{"compound": "(0001) surface of β-Si3N4 with NH2 and NH coverages of 6.0 and 6.0 nm⁻²", "system": "surface N atom (bonded to H and Si, and to Si of the adsorbate; accepting an H bond from N, donating an H bond to N; 0.1 Å above the adsorbate-free surface's top heavy atom) beside the adsorbed product of the step N-H* + SiMe2(NMe2)2 → N-SiMe(NMe2)2* + CH4, surface coverage 0.67 nm⁻²", "method": "r2SCAN+rVV10", "remark": "the product may have lower forms", "nitrogen–hydrogen bond length [Å]": 1.02, "nitrogen–silicon bond length [Å]": 1.74, "N–Si bond length to the adsorbate [Å]": 1.72, "H-bond distance as acceptor, measured to the H on the donor N [Å]": 2.36, "d(H···N) of the donated H-bond [Å]": 1.99}
{"compound": "CH2C(a) → CHC(a) + H(a) on the Al-terminated (110) face of Al3Ta", "method": "RPBE//rev-vdW-DF2", "remark": "not checked against measurements", "reaction energy at infinite separation of the adsorbed species [eV]": 0.76}